Rh₂Sn [Pnma], (001) surface, outermost layer Rh, subsurface Sn by r2SCAN meta-GGA => mean of the two principal surface stresses (tension positive) 4.0 N/m